Calculated properties

the cubic Al$_{2}$Pd (110) surface [#225] (10.4 Å thick film) was studied in r2SCAN meta-GGA, where its surface energy equals 1.4 J/m².

Within HSEsol, the orthorhombic AgBa$_{2}$Sr (100) surface [#62] (8.5 Å thick film) (remark: doubtful: it includes the strain energy of another functional's geometry) is found to have a surface energy of 0.4 J/m².

Within HSE06 hybrid DFT, the (110) surface of AgGaOS [P21/c] (9.2 Å film) is found to have a surface energy of 0.2 J/m².

the tetragonal Ge$_{2}$La$_{2}$Sc (100) surface [#127] (7.5 Å thick film) was studied in HISS+SOC (remark: doubtful: it includes the strain energy of another functional's geometry), where its surface energy equals 1.4 J/m².

the tetragonal C$_{4}$HfNb$_{2}$V (100) surface [#139] (4.4 Å thick film) was studied in r²SCAN+SOC (remark: doubtful: it includes the strain energy of another functional's geometry), where its surface energy equals 1.6 J/m².

Within PET-OMat-S (machine-learned potential), the cubic CrF$_{6}$La (001) surface [#225] (4.2 Å thick film) is found to have a surface energy of 0.6 J/m².

the orthorhombic Ag$_{2}$Au (100) surface [#71] (7.1 Å thick film) was studied in EAM (force field), where its surface energy equals 1.1 J/m².

the trigonal Al$_{2}$Mg$_{3}$Pd$_{4}$ (10-11) surface [#164] (10.3 Å thick film) was studied in r2SCAN meta-GGA, where its surface energy equals 1.6 J/m².

the tetragonal Al$_{4}$CuNi$_{2}$Pt (110) surface [#99] (8.2 Å thick film) was studied in r²SCAN+rVV10, where its surface energy equals 1.7 J/m².

Within SG4, the (110) surface of Ca5AuZn4 [P4/mmm] (10.2 Å film) (remark: doubtful: it includes the strain energy of another functional's geometry) is found to have a surface energy of 0.8 J/m².

The (001) surface of Ti6MoCo5 [Immm] (12.6 Å film) was studied in r2SCAN meta-GGA (remark: doubtful), where its surface energy equals 2.3 J/m².

the orthorhombic Nb$_{5}$Te (010) surface [#65] (13.7 Å thick film) was studied in r2SCAN meta-GGA, where its surface energy equals 2.9 J/m².

the orthorhombic AlAu$_{2}$ (001) surface [#62] (17.7 Å thick film) was studied in r2SCAN meta-GGA, where its surface energy equals 1.2 J/m².

Within r²SCAN+D3(BJ)-ATM, the tetragonal Ba$_{3}$LaMg$_{4}$ (110) surface [#123] (5.9 Å thick film) (remark: doubtful: it includes the strain energy of another functional's geometry) is found to have a surface energy of 0.6 J/m².

Within r²SCAN+D4+SOC, the tetragonal Ag$_{3}$Cl$_{4}$Li (100) surface [#121] (14.5 Å thick film) (remark: doubtful: it includes the strain energy of another functional's geometry) is found to have a surface energy of 0.4 J/m².

Within r²SCAN+SOC, the trigonal Al$_{6}$La$_{2}$Pd (10-10) surface [#164] (10.5 Å thick film) (remark: doubtful: it includes the strain energy of another functional's geometry) is found to have a surface energy of 0.9 J/m².